r2SCAN meta-GGA run on CuBiSrS3 (P4/nmm) finished: ΔE_f = -0.99 eV/atom
HISS run on Rh2NaH7 (I4/mmm) finished: calculated HISS band gap = 0.69 eV, calculated HISS minimum direct gap minus fundamental gap = 0.00 eV
r2SCAN meta-GGA run on holmium oxyhydroxide (HoO(OH)) (R3m) finished: mean atomic volume = 12.6 Å3/atom
r²SCAN+rVV10 run on NH4VCl3 (P-43m) finished: net spin moment = 0.00 μ_B/atom
DFT (PBE) run on spinel calcium chromite finished: net spin moment = 0.00 μ_B/atom
r2SCAN meta-GGA run on Mo2VC2 (C2/m) finished: ΔE_f = -0.30 eV/atom
r²SCAN+rVV10 run on ThC2O6 (C2/c) finished: theoretical density = 5.62 g/cm³, cohesion energy = 6.64 eV/atom
r2SCAN meta-GGA run on CoSc2Ge2 (C2/m) finished: bulk modulus = 111 GPa
DFT (PBE) run on HZO (HfZrO4) (I4_1/a) finished: ΔE_f = -3.39 eV/atom
PBEsol+DMFT at 600 K with a fixed double counting run on Co12CaB6 (R-3m), double counting: fixed, kelvin: 600 finished: smaller of the magnetic-ion shares of the valence and conduction band edge states in DMFT, taken as 0 when no gap exists or a wide band sets it = 0.0 %
HSE06 hybrid DFT run on Pb3I2O6F4 (C2/m) finished: calculated E_g (direct) = 4.84 eV
HSE06 hybrid DFT run on CaB2O4 (I-4) finished: calculated bandgap = 8.72 eV
r²SCAN+rVV10 run on Ba4P2S (I-42d) finished: net spin moment = 0.00 μ_B/atom
r²SCAN+U run on CoSrGe2O6 (P-31m) (remark: the magnetic order is undecided) finished: largest local moment = 2.56 μ_B, saturation magnetization = 0.27 T, energy by which FM order is favored over the best competing order = 0.0 meV per magnetic atom
r2SCAN meta-GGA run on Ni4BaSe6 (C2/m) finished: bulk modulus = 37 GPa
r2SCAN meta-GGA run on PtZrP (P6_3/mmc) finished: ΔE_f = -1.18 eV/atom